Calculated properties

beta-Si₃N₄, silicon-on-nitrogen antisite paired with oxygen on the nitrogen site (Si_{N}–O_{N}), charge 0, on the N site with 3 Si at 1.73 to 1.74 Å, atom: N with 3 Si at 1.72 to 1.75 Å, 2.8 Å from the defect
functional: HSE06 ΔSCF on r2SCAN geometries
remark: such values missed their lab check
ΔEB(N 1s) relative to the same site in the perfect lattice: 0.31 eV
N 1s XPS chemical shift vs. the mean of all nitrogen sites in the defect-free crystal: 0.41 eV

amorphous SiO₂ surface at a coverage of 4.1 OH per nm², N atom (in a molecule with no bond to the surface; bonded to 2 C and Sn; one of 3 alike) of intact adsorbed Sn(NMe2)4, coverage 0.69 per nm²
functional: PBEsol ΔSCF on r2SCAN+rVV10 geometries
remark: not checked against measurements; one small patch, and a learned potential made the glass; the surface is metastable, as it has a lower form; at best metastable, as a reacted form is lower
nitrogen 1s binding energy minus that of nitrogen bonded to 2 carbon atoms and one tin atom in gaseous Sn(NMe2)4: 0.66 eV

bare monoclinic HfO2(-111), N atom (in C4H12NSi; bonded to H, C and Si, and to Hf of the surface) of reacted SiH2(NHtBu)2 (split into C4H12NSi (on Hf and O) and C4H10N (on Hf)), coverage 0.76 per nm²
functional: PBEsol ΔSCF on r2SCAN+rVV10 geometries
remark: not checked against measurements; other products may be lower
core-level N 1s binding-energy shift (relative to N bonded to H, C and Si in gaseous SiH2(NHtBu)2): 0.97 eV

clean Ru(0001) surface, N atom (in C6H14N; bonded to 2 C, and to Ru of the surface) of the adsorbed product of the step SiH3(NiPr2) → SiH3* + NiPr2*, coverage 0.99 per nm²
functional: r2SCAN ΔSCF on r2SCAN+rVV10 geometries
remark: not checked against measurements; the product may have lower forms
shift in N 1s binding energy from that of N bonded to 2 C and Si in SiH₃(NiPr₂) vapor, after adding the surface's pre-adsorption work function: -1.44 eV
initial-state part of the N 1s shift (relative to N bonded to 2 C and Si in gaseous SiH3(NiPr2), after adding the adsorbate-free surface's work function): 2.17 eV
final-state (screening) part of the N 1s shift (relative to N bonded to 2 C and Si in gaseous SiH3(NiPr2), after adding the adsorbate-free surface's work function): -3.61 eV

GaN(0001), with three Cl for every four top Ga atoms, surface N atom (bonded to 4 Ga; 2.8 Å below the surface's top heavy atom; one of 12 alike)
functional: PBEsol ΔSCF on r2SCAN+rVV10 geometries
remark: its lab check passed, but had no case like this; the slab has an unscreened polarization field; the slab's own field lowers the top's lines by roughly 0.2 eV against the substrate's
nitrogen 1s core-electron binding energy shift (ΔCEBE) from the same level in the substrate: -0.05 eV

wurtzite AlN, nitrogen self-interstitial paired with an interstitial hydrogen atom (Nᵢ–Hᵢ), charge 0, atom: N with 1 H at 1.03 Å, 1 N at 1.46 Å and 2 Al at 1.81 to 1.87 Å, part of the defect
functional: r2SCAN ΔSCF
remark: such values missed their lab check
N 1s XPS chemical shift relative to the defect-free host: 1.69 eV
initial-state contribution to the N 1s core-level shift relative to the perfect crystal: 1.24 eV
screening contribution to the N 1s binding-energy shift with respect to the pristine crystal: 0.45 eV

InGaZnO4 (space group P2/m), N on O's site next to Si on Ga's site, Ga and Zn ordered in rows, charge +2, on the O site with 2 Ga at 1.90 Å and 2 Zn at 1.99 to 2.34 Å, atom: N with 1 O at 1.59 Å, 1 Si at 1.74 Å, 1 Ga at 2.01 Å and 1 Zn at 2.06 Å, part of the defect
functional: r2SCAN ΔSCF
remark: such values missed their lab check
N 1s XPS chemical shift vs. N on the O site (q = -1): 3.99 eV
initial-state contribution to the N 1s core-level shift relative to substitutional N on the O site in charge state -1: 3.62 eV
final-state component of the N 1s CLS (vs. N_O with q = -1): 0.37 eV

Si2N2O (space group Cmc21), B on Si's site, charge -1, atom: N with 1 B at 1.61 Å and 2 Si at 1.71 Å, 1.6 Å from the defect
functional: PBEsol ΔSCF on r2SCAN geometries
remark: such values missed their lab check
N 1s XPS chemical shift relative to the defect-free host: -1.23 eV

bare, unpassivated (0001) surface of the α polymorph of Al₂O₃, N atom (in C2H6N; bonded to 2 C, and to Al of the surface) of the adsorbed product of the step SiMe2(NMe2)2 → SiMe2(NMe2)* + NMe2*, coverage 0.73 per nm²
functional: PBEsol ΔSCF on r2SCAN+rVV10 geometries
remark: not checked against measurements; the product may have lower forms
N 1s photoemission peak shift on the binding-energy scale, taking N coordinated to 2 C and one Si in vapor-phase SiMe2(NMe2)2 as zero: -1.93 eV

ZrO₂(-111) (monoclinic, hydroxylated, bridging OH at 4.5 nm⁻²), N atom (in C9H24HfN3; bonded to 2 C and Hf) of the adsorbed product of the step O-H* + Hf(NEtMe)4 → O-Hf(NEtMe)3* + HNEtMe, coverage 0.75 per nm²
functional: HSE06 ΔSCF on r2SCAN+rVV10 geometries
remark: not checked against measurements; the product may have lower forms
N 1s binding energy shift vs. N bound to 2 C and Hf in gaseous TEMAH: -0.70 eV